Calculated properties

C17Fe5PdO16 (P-1) | PET-OMat-S+D3(BJ) (machine-learned potential) | softest optical mode frequency at q = 0 (negative if unstable) 16.84 cm-1